BaSrCa2Bi2O (space group #107)
functional: GGA-PBEsol
bulk modulus: 41 GPa

Pb3CdBi (space group P21/m), on the lattice of In3CdBi
functional: GGA-PBEsol
bulk modulus: 76 GPa